Co3Cu2(0 0 1) surface (space group C2/m, #12), thickness t = 11.8 Å; GGA-PBEsol; average nearest-neighbor distance 2.398 Å; extent of the slab's atomic coordinates along the surface normal 10.95 Å; shortest interatomic distance d_min 2.352 Å
ordered Sn0.5Ge0.5S0.5Te0.5(11-20) surface (space group R3m, #160), thickness t = 6.2 Å; GGA-PBEsol; average nearest-neighbor distance 2.565 Å; extent of the slab's atomic coordinates along the surface normal 4.253 Å; shortest interatomic distance d_min 2.444 Å
HfO2 (space group Pca21), (100) surface, 5.2 Å film; GGA-PBEsol; average nearest-neighbor distance 1.993 Å; extent of the slab's atomic coordinates along the surface normal 4.490 Å; shortest interatomic distance d_min 1.989 Å
zuktamrurite (iron diphosphide), (0 1 0) face, thickness t = 16.9 Å; r²SCAN (remark: doubtful); average nearest-neighbor distance 2.212 Å; extent of the slab's atomic coordinates along the surface normal 15.66 Å; shortest interatomic distance d_min 2.131 Å
ordered InTe0.5Se0.5 (space group Cm, #8), 2D slab, thickness 1 layer; r²SCAN+D3(BJ); average nearest-neighbor distance 2.710 Å; thickness t measured between outermost atomic centres 5.709 Å; lattice parameter a 4.175 Å; unit cell dimension b 21.57 Å
Co4NiRh2(1 0 0) surface (space group Imm2, #44), thickness t = 6.5 Å; GGA-PBE; average nearest-neighbor distance 2.435 Å; extent of the slab's atomic coordinates along the surface normal 5.190 Å; shortest interatomic distance d_min 2.336 Å
S2Se2SnV (space group C2/m, #12), 2D slab, 2-layer; PBE+D3(BJ); average nearest-neighbor distance 2.457 Å; thickness t measured between outermost atomic centres 9.137 Å; mean interlayer distance 5.829 Å
niobium(1 1 0) surface, thickness t = 9.4 Å; GGA-PBE; average nearest-neighbor distance 2.770 Å; extent of the slab's atomic coordinates along the surface normal 6.802 Å; shortest interatomic distance d_min 2.770 Å
N2TaW(1 0 0) surface (space group Imm2, #44), thickness t = 7.2 Å; r²SCAN; average nearest-neighbor distance 2.126 Å; extent of the slab's atomic coordinates along the surface normal 5.681 Å; shortest interatomic distance d_min 2.059 Å
Ga3P2As (space group Cmc21), (110) surface, 7.6 Å film; GGA-PBEsol; average nearest-neighbor distance 2.334 Å; extent of the slab's atomic coordinates along the surface normal 7.113 Å; shortest interatomic distance d_min 2.289 Å
Li3Sb (space group Fm-3m), (110) surface, 6.9 Å film; GGA-PBEsol; average nearest-neighbor distance 2.692 Å; extent of the slab's atomic coordinates along the surface normal 4.713 Å; shortest interatomic distance d_min 2.632 Å
Ag3Mg, (111)-oriented film, roughly 7 Å in thickness, outermost Mg sites occupied by Pb; GGA-PBEsol; average nearest-neighbor distance 2.868 Å; thickness t measured between outermost atomic centres 5.895 Å; nearest-neighbour separation between a substitutional atom and the host film 2.953 Å
9R Li (space group R-3m), (11-20) surface, 4.6 Å film; GGA-PBEsol; average nearest-neighbor distance 2.968 Å; extent of the slab's atomic coordinates along the surface normal 3.168 Å; shortest interatomic distance d_min 2.968 Å
ordered Zr0.5Ti0.5Si, (100)-oriented film, slab thickness of about 10 Å, indexed in the ordered cell, Zr atoms nearest the surface replaced with Ta; GGA-PBEsol; average nearest-neighbor distance 2.549 Å; thickness t measured between outermost atomic centres 8.596 Å; nearest-neighbour separation between a substitutional atom and the host film 2.530 Å
ordered PbS0.2Se0.8(0 1 0) surface (space group Immm, #71), thickness t = 9.3 Å; GGA-PBE; average nearest-neighbor distance 2.992 Å; extent of the slab's atomic coordinates along the surface normal 6.108 Å; shortest interatomic distance d_min 2.879 Å
ZrTiS4 (space group P21/m), (010) surface, 5.5 Å film; GGA-PBEsol; average nearest-neighbor distance 2.332 Å; extent of the slab's atomic coordinates along the surface normal 6.475 Å; shortest interatomic distance d_min 2.208 Å
MnNiTe2 (space group P-3m1), (10-10) surface, 3.5 Å film; GGA-PBEsol; average nearest-neighbor distance 2.622 Å; extent of the slab's atomic coordinates along the surface normal 2.215 Å; shortest interatomic distance d_min 2.577 Å
O4RuW(1 0 0) surface (space group P-421m, #113), thickness t = 7.1 Å; GGA-PBEsol; average nearest-neighbor distance 1.881 Å; extent of the slab's atomic coordinates along the surface normal 7.202 Å; shortest interatomic distance d_min 1.812 Å
sodium niobate, (10-11)-oriented film, roughly 9 Å in thickness, outermost O sites occupied by Se; GGA-PBE; average nearest-neighbor distance 2.043 Å; thickness t measured between outermost atomic centres 9.862 Å; nearest-neighbour separation between a substitutional atom and the host film 2.404 Å
GST124 (space group R3m, #160), 2D slab, thickness 1 layer; r²SCAN+rVV10; average nearest-neighbor distance 2.963 Å; thickness t measured between outermost atomic centres 11.08 Å; lattice parameter a 4.220 Å
InCu3O2 (space group R-3m), (0001) surface, 13.0 Å film; GGA-PBEsol; average nearest-neighbor distance 1.926 Å; extent of the slab's atomic coordinates along the surface normal 10.55 Å; shortest interatomic distance d_min 1.815 Å
ε-tantalum nitride(10-10) surface (space group P-62m, #189), thickness t = 16.5 Å; GGA-PBEsol; average nearest-neighbor distance 2.073 Å; extent of the slab's atomic coordinates along the surface normal 14.59 Å; shortest interatomic distance d_min 2.033 Å
Ge2N2O, (110) film, about 9 Å thick, with As for the outermost N; GGA-PBE; average nearest-neighbor distance 1.887 Å; thickness t measured between outermost atomic centres 9.237 Å; nearest-neighbour separation between a substitutional atom and the host film 2.439 Å
magnesium germanium arsenide(0 1 0) surface (space group Pna21, #33), thickness t = 8.4 Å; GGA-PBEsol; average nearest-neighbor distance 2.438 Å; extent of the slab's atomic coordinates along the surface normal 7.238 Å; shortest interatomic distance d_min 2.310 Å